Calculated properties

hybrid DFT (HSE06) gives a v_{Al} center in θ-aluminium oxide (charge -2, spin 1/2, on the Al site with 4 O at a mean 1.77 Å, about Cs symmetry, nucleus: Al with 4 O at 1.75 to 1.77 Å, 4.31 Å from the atom with the most spin, mean of 2 alike) (remark: the sign means little, as η is near 1) an aluminum-27 nuclear quadrupole coupling eQV_zz/h of 5.52 MHz and a quadrupole asymmetry parameter of 0.93.

r2SCAN on HSE06 geometries gives a Cl_{N} center in wurtzite aluminium nitride (charge -1, spin 1/2, about Cs symmetry, nucleus: Al with 4 N at 1.83 to 1.90 Å, 5.22 Å from the atom with the most spin, mean of 4 alike) an aluminum-27 nuclear quadrupole coupling eQV_zz/h of -3.61 MHz and a local spin population from Voronoi analysis of 0.005 electrons.